First-principles data

NiVF6 (space group #148)
functional: r2SCAN+rVV10
remark: not the ground state; doubtful: the run may have ended in a false, metastable or unconverged electronic or spin state
DOS within ~0.2 eV of EF: 0.615 states/eV per atom
spin polarization P close to the Fermi level: 100 %

MoNb6Pd (space group I4/mmm)
functional: DFT (PBEsol)
volume: 16.9 Å³/atom

RhLiCu4 (space group #216)
functional: DFT (PBEsol)
electrical resistivity at 300 K: 17.8 uOhm cm

IrRhCdIn (space group F-43m)
functional: LDA+SOC
lowest optical-branch frequency at the BZ center (negative for an imaginary mode): 135.4 1/cm

RbLiZrF6 (space group #149)
functional: DFT (PBEsol)
lowest optical-branch frequency at the BZ center (negative for an imaginary mode): 62.21 1/cm
average high-frequency dielectric constant: 2.022
polarization-averaged long-wavelength refractive index: 1.422
birefringence (ne − no): -0.021

CaZnSi (space group #109)
functional: DFT (PBEsol)
heat of formation: -0.42 eV/atom

Zr2TaIn (space group #123)
functional: PET-OMat-S (machine-learned potential)
remark: without LO-TO splitting
highest optical phonon frequency at Γ: 180 1/cm

SnSi2O6 (space group Ima2)
functional: MACE-MPA-0 (machine-learned potential)
lowest optical-branch frequency at the BZ center (negative for an imaginary mode): -53.68 1/cm

Ba2Cd3Ag (space group #166), keeping the Ba2Mg3Ag lattice
functional: r2SCAN meta-GGA
ρ0λ along c: 18.57 10⁻¹⁶ Ω m²

HfMoN2 (space group Pmma)
functional: r2SCAN+SOC
DOS within ~0.2 eV of EF: 0.237 states/eV per atom

Ag2O3 (space group Fdd2), +3% uniaxial strain along [001], other dimensions held
functional: AM05
theoretical minimum direct band gap: 0.660 eV

Cr2O (space group #164)
functional: MS2
remark: not the ground state; doubtful
theoretical bandgap: 0.00 eV